{"compound": "cinnabar (HgS)", "space_group": "P3221", "system": "V substituting for Hg, 1 in 12", "method": "DSH", "calculated HOMO-LUMO gap [eV]": 2.046, "cell spin magnetic moment [Bohr magnetons]": 3, "maximum site-projected spin moment [Bohr magnetons]": 2.656}
{"compound": "Si₅Ge₂Sn₃", "space_group": "No. 44", "method": "GGA-PBEsol", "calculated HOMO-LUMO gap [eV]": 0.000}
{"compound": "stannite Cu₂CdSnS₄", "space_group": "No. 121", "method": "HISS", "calculated HOMO-LUMO gap [eV]": 1.548}
{"compound": "ε-InSe", "space_group": "P-6m2", "system": "Ag substituting for In (site 1 of 2), 1 in 16", "method": "DD-PBE0", "calculated HOMO-LUMO gap [eV]": 0.457}
{"compound": "Hf₂TiPd₄As₄", "space_group": "No. 1", "method": "LDA", "calculated HOMO-LUMO gap [eV]": 0.000}
{"compound": "RuFeTe₄", "space_group": "No. 10", "system": "v_Te× defect (4-fold site), supercell of 24 atoms", "method": "WC", "calculated HOMO-LUMO gap [eV]": 0.000}
{"compound": "CaAs2", "space_group": "Pnma", "system": "Ge substituting for As (7-fold site), 1 in 16", "method": "GGA-PBEsol", "calculated HOMO-LUMO gap [eV]": 0.000}
{"compound": "Hg2Zn4S5Se", "space_group": "P3m1", "system": "Ga substituting for Hg (site 1 of 2), 1 in 6", "method": "HSE", "calculated HOMO-LUMO gap [eV]": 0.000}
{"compound": "Sn₃S₄Se₂", "space_group": "No. 156", "system": "Sb_Se defect (site 1 of 2), 12.5% Sb doping", "method": "rVV10", "calculated HOMO-LUMO gap [eV]": 0.000}
{"compound": "AgC₄N₃", "space_group": "No. 46", "system": "As_C defect (site 3 of 3), 1 of 32 replaced", "method": "HSE06+D3(BJ)", "calculated HOMO-LUMO gap [eV]": 1.345, "cell spin magnetic moment [Bohr magnetons]": 1, "maximum site-projected spin moment [Bohr magnetons]": 0.410}
{"compound": "V₂CrGaO₆", "space_group": "No. 146", "method": "HSE", "calculated HOMO-LUMO gap [eV]": 2.539, "maximum site-projected spin moment [Bohr magnetons]": 2.544}
{"compound": "Sc₂CrSbO₈", "space_group": "No. 65", "system": "Sb_Sc× defect, supercell of 24 atoms", "method": "HSE", "calculated HOMO-LUMO gap [eV]": 2.110, "cell spin magnetic moment [Bohr magnetons]": 4, "maximum site-projected spin moment [Bohr magnetons]": 1.860}
{"compound": "Sr₂PrSbO₆", "space_group": "No. 14", "system": "v_Pr× defect, supercell of 40 atoms", "method": "HSE", "calculated HOMO-LUMO gap [eV]": 2.994, "cell spin magnetic moment [Bohr magnetons]": 3, "maximum site-projected spin moment [Bohr magnetons]": 1.090}
{"compound": "Ga4PAs3", "space_group": "Cm", "system": "neutral As-on-Ga antisite (site 1 of 8), 32-atom cell", "method": "HSE", "calculated HOMO-LUMO gap [eV]": 0.197}
{"compound": "K₄MgCdSn₂", "space_group": "No. 187", "method": "HSE12s", "calculated HOMO-LUMO gap [eV]": 0.000}
{"compound": "AgPd₂AuO₄", "space_group": "No. 10", "method": "OFR2", "calculated HOMO-LUMO gap [eV]": 0.000}
{"compound": "ZrSSe", "space_group": "No. 156", "system": "Cl_Se defect (site 5 of 5), 1 of 15 replaced", "method": "HSE06+D3(BJ)", "calculated HOMO-LUMO gap [eV]": 0.000}
{"compound": "HgPF₆Br", "system": "In_Hg defect in a sheet, 25% In doping", "method": "HSE", "calculated HOMO-LUMO gap [eV]": 0.000}
{"compound": "HgZn₂STe₂", "space_group": "No. 156", "system": "In_Zn defect (next to 4 Te), 1 of 8 replaced", "method": "GGA-PBEsol", "calculated HOMO-LUMO gap [eV]": 0.000}
{"compound": "TaVO5", "space_group": "Pnma", "system": "As substituting for O (site 1 of 4), 1 in 20", "method": "B3PW91", "calculated HOMO-LUMO gap [eV]": 0.000}
{"compound": "TeBr₄", "space_group": "No. 2", "system": "Liᵢ× defect, supercell of 30 atoms", "method": "DD-PBE0", "calculated HOMO-LUMO gap [eV]": 1.518, "cell spin magnetic moment [Bohr magnetons]": 1, "maximum site-projected spin moment [Bohr magnetons]": 0.505}
{"compound": "B-type Y₂O₃", "system": "Ge_O defect (site 3 of 5), 1 of 27 replaced", "method": "Hartree-Fock", "calculated HOMO-LUMO gap [eV]": 7.867}
{"compound": "BSF", "space_group": "No. 11", "system": "v_F× defect, supercell of 24 atoms", "method": "HSE06+D3", "calculated HOMO-LUMO gap [eV]": 2.281, "cell spin magnetic moment [Bohr magnetons]": 1, "maximum site-projected spin moment [Bohr magnetons]": 0.399}
{"compound": "In₃GaSe₄", "space_group": "No. 160", "system": "Br_Se defect (site 3 of 4), 1 of 16 replaced", "method": "HSE06+D3(BJ)", "calculated HOMO-LUMO gap [eV]": 0.000}
{"compound": "Hg₄Zn₂Se₃Te₃", "space_group": "No. 6", "system": "Bi_Te defect (next to 4 Hg), 1 of 6 replaced", "method": "r2SCAN0", "calculated HOMO-LUMO gap [eV]": 0.000}
{"compound": "SnS2", "space_group": "I41/amd", "system": "Fe substituting for Sn, 1 in 8", "method": "HSE", "calculated HOMO-LUMO gap [eV]": 1.334, "cell spin magnetic moment [Bohr magnetons]": 2, "maximum site-projected spin moment [Bohr magnetons]": 2.356}
{"compound": "BaAu₂O₂", "space_group": "No. 141", "system": "Oᵢ× defect, supercell of 30 atoms", "method": "r²SCAN", "calculated HOMO-LUMO gap [eV]": 0.645}
{"compound": "BeSb₂", "space_group": "No. 15", "system": "Se_Sb defect (site 2 of 5), 1 of 32 replaced", "method": "r²SCAN", "calculated HOMO-LUMO gap [eV]": 0.000}
{"compound": "MgHg3Se2Te2", "space_group": "Pmm2", "method": "mBEEF", "calculated HOMO-LUMO gap [eV]": 0.000}
{"compound": "SrZnBiF", "space_group": "No. 129", "method": "vdW-DF-cx", "calculated HOMO-LUMO gap [eV]": 0.000}
{"compound": "Ba₆SSe₅", "space_group": "No. 12", "system": "P_Se defect (site 2 of 3), 1 of 15 replaced", "method": "DD-r2SCANH", "calculated HOMO-LUMO gap [eV]": 2.021, "cell spin magnetic moment [Bohr magnetons]": 1, "maximum site-projected spin moment [Bohr magnetons]": 0.719}
{"compound": "SrAuO₂", "space_group": "No. 12", "system": "P_O defect (4-fold site), 1 of 12 replaced", "method": "AM05", "calculated HOMO-LUMO gap [eV]": 0.317}